DFT results

r2SCAN gives orthorhombic La3Ag2Zn2Si4 (space group #71) a phonon-limited resistivity at 300 K of 56.5 μΩ cm. r2SCAN gives tetragonal Cu4Zn3Ga2 (space group #123) a phonon-limited resistivity at 300 K of 7.7 μΩ cm. r2SCAN predicts that tetragonal LaNi4P3 (space group #123) has a phonon-limited resistivity at 300 K of 41.3 μΩ cm. r2SCAN gives rhombohedral Sr2Au6Ge3 (space group #167) a phonon-limited resistivity at 300 K of 99.5 μΩ cm. r2SCAN gives orthorhombic trinickel boride (space group #62) a phonon-limited resistivity at 300 K of 17.1 μΩ cm. Measurements on Ni3B (Pnma) find a resistivity of 21 μΩ cm (298 K). r2SCAN gives orthorhombic ErZn2 (space group #74) a phonon-limited resistivity at 300 K of 28.1 μΩ cm. r2SCAN predicts that Ca2In3Sn3 (space group R-3m) has a phonon-limited resistivity at 300 K of 19.9 μΩ cm. r2SCAN predicts that tetragonal Ta5W5Mo2 (space group #123) has a phonon-limited resistivity at 300 K of 4.9 μΩ cm.